With r2SCAN meta-GGA, we obtain for Ni diffusion by exchange with a vacancy in tetragonal Al$_{3}$Ru$_{2}$ (I4/mmm, no. 139) (substitutional on the Al site, paired with V_Al) a QTAIM (Bader) net atomic charge of Ni at the saddle point of -0.65 e, a magnetic moment of Ni at the transition state of 0.71 μB, a transition-state relaxation volume of -9.1 Å³, a shortest Ni–Al separation in the transition-state geometry of 2.44 angstrom and a shortest Ni–Ru separation in the transition-state geometry of 2.53 angstrom.
With r2SCAN on r2SCAN+rVV10 geometries, we obtain for a surface Ni atom (bonded to 6 Al and 4 Ni, and to Cl and W of the adsorbate; level with the adsorbate-free surface's top heavy atom) beside intact adsorbed WCl6 on bare NiAl(110) (coverage 1.08 per nm²) (remark: partly dissociated, with a bond stretched by over 18%; may be in another magnetic state; at best metastable, as a reacted form is lower) a Bader charge on Ni in the ground state of -1.14 e and a final-state Bader charge of Ni, including the core-hole charge of -0.40 e.